Computed values

ErFe2Si2 [I4/mmm], +2% biaxial strain in the (001) plane, other dimensions held
functional: PBEsol
spin polarisation in the vicinity of the Fermi level: -73.86 %
maximum spin magnetic moment on a single atom: 2.623 μB
elastic strain energy: -8.393 meV atom⁻¹
mean biaxial stress (tension positive): 6.019 GPa

Na2InRhCl6 [#146]
functional: r2SCAN
volume: 25.4 Å^3/atom

TaWIr6 [#123]
functional: PET-OMat-S (machine-learned potential)
elastic stiffness c44: 246.8 GPa
polycrystalline Poisson's ratio ν (Hill average): 0.239
longitudinal sound speed in the polycrystalline material: 5.258 km/s
speed of sound (shear waves, polycrystal): 3.079 km/s
Debye temperature derived from elastic moduli: 412.7 K

Hf2GaBi3 [P-4m2]
functional: PET-OMat-S (machine-learned potential)
remark: without LO-TO splitting
ω_max(Γ): 158 cm-1